DFT results

amorphous InGaZnO4 of low density (5.24 g/cm³), O atom (bonded to 2 Ga and 1 Zn; 3.85 Å from the defect) at interstitial H (charge +1; as a hydroxyl; nearest metals Ga at 2.4 Å, Ga at 2.5 Å, Zn at 2.9 Å, Zn at 3.1 Å and Ga at 3.2 Å)
functional: HSE06 on r²SCAN geometries
remark: such values missed their lab check; a learned potential made the glass
¹⁷O NMR quadrupolar coupling parameter C_Q: 5.08 MHz

indium zinc oxide (amorphous, 1 In per 3 Zn), O atom (bonded to 2 In and 2 Zn; 2.93 Å from the defect) at an O vacancy holding one H (charge +1; as H on metal; the missing O was bonded to 3 In and 1 Zn; nearest metals Zn at 2.0 Å, In at 2.1 Å, In at 2.2 Å, In at 2.7 Å and Zn at 2.8 Å)
functional: DFT-r2SCAN
remark: such values missed their lab check; a learned potential made the glass; the sign means little, as η is near 1
¹⁷O NMR quadrupolar coupling parameter C_Q: 3.19 MHz
electric field gradient asymmetry parameter: 0.92

glassy Ga2O3, O atom (bonded to 3 Ga; 3.68 Å from the defect) at interstitial H (charge -1; as a hydroxyl; nearest metals Ga at 2.4 Å, Ga at 2.5 Å, Ga at 2.5 Å, Ga at 2.6 Å and Ga at 2.7 Å)
functional: LAK on r²SCAN geometries
remark: such values missed their lab check; a learned potential made the glass; metals trap two of the electrons, and in HSE06 such forms are almost never as stable as charge +1; includes a lasting rearrangement of the glass
¹⁷O NMR quadrupolar coupling parameter C_Q: 3.79 MHz

non-crystalline In–Ga–Zn oxide with [In]:[Ga]:[Zn] = 3:1:2, O atom (bonded to 2 Ga and 1 Zn; 2.80 Å from the defect) at an O vacancy holding one H (charge +1; as H on metal; the missing O was bonded to 1 In, 1 Ga and 2 Zn; nearest metals Ga at 1.7 Å, In at 2.2 Å, Zn at 2.9 Å, Zn at 3.0 Å and Zn at 3.0 Å)
functional: DFT-r2SCAN
remark: such values missed their lab check; a learned potential made the glass; includes a lasting rearrangement of the glass
¹⁷O NMR quadrupolar coupling parameter C_Q: 4.14 MHz
electric field gradient asymmetry parameter: 0.74

amorphous In-Ga-Zn oxide (In:Ga:Zn = 2:2:1), O atom (bonded to 1 In, 2 Ga and 1 Zn at 1.90 to 2.13 Å), defect-free, quenched sample 8
functional: DFT-r2SCAN
remark: such values missed their lab check; a learned potential made the glass
¹⁷O NMR quadrupolar coupling parameter C_Q: 2.13 MHz
electric field gradient asymmetry parameter: 0.55

non-crystalline In–Ga–Zn oxide with [In]:[Ga]:[Zn] = 5:1:3, O atom (bonded to 3 In and 1 Zn; 3.28 Å from the defect) at interstitial H (charge +1; as a hydroxyl; nearest metals In at 2.3 Å, In at 2.5 Å, In at 2.6 Å, Ga at 2.6 Å and In at 3.2 Å)
functional: HSE06 on r²SCAN geometries
remark: such values missed their lab check; a learned potential made the glass
¹⁷O NMR quadrupolar coupling parameter C_Q: -1.70 MHz

indium zinc oxide (amorphous, 5 In per 1 Zn), O atom (bonded to 3 In and 1 Zn; 3.81 Å from the defect) at interstitial H (charge +1; as a hydroxyl; nearest metals In at 2.4 Å, In at 2.5 Å, In at 2.6 Å, In at 2.8 Å and In at 3.3 Å)
functional: LAK on r²SCAN geometries
remark: such values missed their lab check; a learned potential made the glass
¹⁷O NMR quadrupolar coupling parameter C_Q: -1.17 MHz

non-crystalline In–Ga–Zn oxide with [In]:[Ga]:[Zn] = 5:1:6, O atom (bonded to 3 In and 1 Zn; 3.84 Å from the defect) at an O vacancy holding one H (charge -1; as H on metal; the missing O was bonded to 1 In, 1 Ga and 2 Zn; nearest metals Zn at 1.9 Å, Ga at 1.9 Å, In at 2.2 Å, Zn at 2.3 Å and Zn at 3.4 Å)
functional: DFT-r2SCAN
remark: such values missed their lab check; a learned potential made the glass; it may ionize in a larger cell; metals trap two of the electrons, and in HSE06 such forms are almost never as stable as charge +1
¹⁷O NMR quadrupolar coupling parameter C_Q: -3.51 MHz
electric field gradient asymmetry parameter: 0.84

non-crystalline In–Ga–Zn oxide with [In]:[Ga]:[Zn] = 2:3:1, O atom (bonded to 2 In and 2 Ga at 1.97 to 2.22 Å), pristine structure from quench run 2
functional: HSE06 on r²SCAN geometries
remark: such values missed their lab check; a learned potential made the glass; the sign means little, as η is near 1
¹⁷O NMR quadrupolar coupling parameter C_Q: -2.36 MHz

amorphous In-Ga-Zn oxide (In:Ga:Zn = 10:1:1), O atom (bonded to 3 In at 2.10 to 2.12 Å), defect-free, quenched sample 4
functional: DFT-r2SCAN
remark: such values missed their lab check; a learned potential made the glass
¹⁷O NMR quadrupolar coupling parameter C_Q: 4.87 MHz
electric field gradient asymmetry parameter: 0.09

non-crystalline In–Ga–Zn oxide with [In]:[Ga]:[Zn] = 1:3:6, O atom (bonded to 1 Ga and 3 Zn; 3.95 Å from the defect) at interstitial H (charge +1; as a hydroxyl; nearest metals Zn at 2.5 Å, Zn at 2.7 Å, In at 2.7 Å, Zn at 2.7 Å and Ga at 2.8 Å)
functional: HSE06 on r²SCAN geometries
remark: such values missed their lab check; a learned potential made the glass; includes a lasting rearrangement of the glass
¹⁷O NMR quadrupolar coupling parameter C_Q: -3.60 MHz

amorphous In-Ga-Zn oxide (In:Ga:Zn = 2:1:1), O atom (bonded to 2 In and 1 Zn; 3.80 Å from the defect) at an O vacancy (charge +2; the missing O was bonded to 2 In and 2 Zn; nearest metals Zn at 1.8 Å, Zn at 2.1 Å, In at 2.3 Å, In at 2.7 Å and Ga at 3.3 Å)
functional: DFT-r2SCAN
remark: such values missed their lab check; a learned potential made the glass; includes a lasting rearrangement of the glass; the sign means little, as η is near 1
¹⁷O NMR quadrupolar coupling parameter C_Q: 1.64 MHz
electric field gradient asymmetry parameter: 0.95